Simulation summary

| formula | case | functional | remark | result |
|---|---|---|---|---|
| clean (010) surface of β-Ga2O3 | surface Ga atom (bonded to 3 O, and to O of the adsorbate; 0.2 Å below the adsorbate-free surface's top heavy atom; one of 2 alike) beside intact adsorbed Mo(CO)6, coverage 0.73 × 10¹⁴ cm⁻² | r2SCAN+rVV10 | the surface is metastable, as it has a lower form | shortest Ga–O bond length 1.76 Å; maximum Ga–O bond length 1.86 Å; substrate–adsorbate bond distance d(Ga–O) 1.98 Å |
| amorphous InGaZnO4 surface with OH at an areal density of 6.9 nm⁻² | surface Ga atom (bonded to 3 O, and to N of the adsorbate; 1.0 Å below the adsorbate-free surface's top heavy atom) beside the adsorbed product of the step O-Ta(NMe2)4* + H2O → O-Ta(NMe2)3(OH)* + HNMe2 (earlier: Ta(NMe2)5 binds at O-H and loses NMe2 as HNMe2), coverage 0.86 × 10¹⁴ cm⁻² | r2SCAN+rVV10 | one small patch, and a learned potential made the glass; the surface is metastable, as it has a lower form; the product may have lower forms | shortest Ga–O bond length 1.84 Å; maximum Ga–O bond length 1.90 Å; substrate–adsorbate bond distance d(Ga–N) 1.95 Å |